First-principles data

1. CrPt2Rb2S4 (space group Fmmm, orthorhombic): r2SCAN+rVV10 mean atomic volume 24.7 Å3/atom
2. Al4ZnPt3Ba (space group Cmcm, orthorhombic): r2SCAN+rVV10 mean atomic volume 18.9 Å3/atom